Calculated properties

ωB97X-D3(BJ) predicts that gaseous Mg(SiMe3)2 (name: bis(trimethylsilyl)magnesium) has a q_Hirshfeld(Mg) of 0.44 e and a Hirshfeld charge on each trimethylsilyl ligand of -0.22 e.